## m-HfO2(001), bare and reconstructed, then with O replaced by 2 F at 5.7 per nm², recoil ejection of HfF4 from the surface, HfF4 (bridging ligands included) given a 11.91 eV kick normal to and out of the surface, 3 Hf-O and 3 F-Hf bonds to the surface, Hf lying 1.69 Å below the top atom, 1.06 nm² lateral cell, 0 K, one MD run
r2SCAN molecular dynamics results
remark: may be off, as the trajectory didn't conserve energy well
ΔE_pot(t = 209.25 fs): 8.37 eV

## gaseous Ru(cod)(CO)2, name: dicarbonyl(1,5-cyclooctadiene)ruthenium
G0W0@ωB97X-D3(BJ)//ωB97X-D3(BJ) results
remark: not checked against measurements
IE of occupied level 25, numbered from the top with degenerate levels merged: 22.3 eV
IE of occupied level 26, numbered from the top with degenerate levels merged: 24.5 eV
IE of occupied level 27, numbered from the top with degenerate levels merged: 26.2 eV
IE of occupied level 28, numbered from the top with degenerate levels merged: 33.8 eV

## amorphous In-Ga-O with In:Ga = 3:1, In atom (neighbours O at 2.06, 2.10, 2.18 and 2.29 Å; H at 1.74 Å; nearest metal In at 3.20 Å; 1.74 Å from the defect) at an O vacancy holding one H (charge -1; as H on metal; the missing O was bonded to 4 In; nearest metals In at 1.7 Å, In at 2.3 Å, In at 2.4 Å, In at 2.7 Å and In at 3.2 Å)
HSE06 on r2SCAN geometries results
remark: such values missed their lab check, which had only other elements; a learned potential made the glass; it may ionize in a larger cell; metals trap two of the electrons, and in HSE06 such forms are almost never as stable as charge +1; the sign means little, as η is near 1
nuclear quadrupole interaction constant C_Q(¹¹⁵In): -438 MHz
η (EFG): 0.88

## transition state in the aqueous cleavage of the Si-O bond of Si(CH3)2(OH)-OSiH3 (a cluster model of a low-k organosilicate) by HF with H3O⁺, 3 further explicit waters, etchant at 1 mol/L, its parts already together, direct path with no adduct; at this point: Si-F forms, Si-O breaks and 2 H transfers
B3LYP-D4/C-PCM results
d(Si–O) for the bond to the leaving group: 1.805 Å
magnitude of the imaginary wavenumber: 199 cm^-1
silicon–fluorine separation along the forming bond: 2.403 Å
angle between the incoming and leaving groups at the reaction center: 169 deg

## borophosphosilicate glass with three B and two P to 14 Si (modelled as Si28B6P4O75), reaction Si-O + HCl → Si-Cl + H-O of one molecule with one Si-O bond, at one 1.6 Å bond picked as typical, with the attacked Si bonded to 4 O, and the leaving O to 2 Si at an angle of 138° to the bond
rev-vdW-DF2 on r2SCAN+rVV10 geometries results
remark: barely checked against measurements; the glass is a bond-switching model; probably about 0.2 eV too low, to judge by coupled cluster on molecules; the attacked bond doesn't fully break
transition-state energy relative to the gas-phase molecule and pristine glass: 1.61 eV
reaction barrier measured from the molecule's most stable state beside the bond: 1.97 eV

## gaseous Se(NH2)2, name: diamidoselenium
G0W0@ωB97X-D3(BJ)//ωB97X-D3(BJ) results
IE of occupied level 7, numbered from the top with degenerate levels merged: 17.2 eV

## gaseous [AlH3]2, name: aluminium trihydride dimer
binary-encounter-Bethe (BEB) theory on G0W0 levels//ωB97X-D3(BJ) results
remark: not checked against measurements
total EI cross section (12 eV): 0.0848 Å²
total EI cross section (15 eV): 1.58 Å²
total EI cross section (20 eV): 4.18 Å²
total EI cross section (30 eV): 7.19 Å²
total EI cross section (50 eV): 8.76 Å²
total EI cross section (70 eV): 8.63 Å²

## amorphous In-Zn-O with In:Zn = 2:1, O atom (bonded to 3 In and 1 Zn; 2.96 Å from the defect) at interstitial H (charge -1; as H on metal; nearest metals Zn at 1.6 Å, Zn at 2.4 Å, In at 2.7 Å, In at 3.3 Å and In at 3.4 Å)
DFT-r2SCAN results
remark: not checked against measurements; a learned potential made the glass; usually not the lowest form at this charge; without the cell's charged background, about 0.2 eV higher per unit of positive charge; with the core hole its sign may differ
initial-state ΔBE(O 1s) vs. the O mean in the defect-free film: 0.10 eV
initial-state O 1s core-level shift (CLS) from the same atom's binding energy in the pristine structure: -0.08 eV